compound	symmetry	theory	result
TiGeSi	F222, no. 22	DFT-PBEsol	average volume per atom 14.6 Å3/atom
MgCdZn2TeSe3	Cm	DFT-PBEsol	ω_max(Γ) of the simulation cell 292.5 cm^-1; energy relative to the composition-weighted average of MgCdZn₂Te₄ and MgCdZn₂Se₄ in their I4̄2m forms 9.973 meV per atom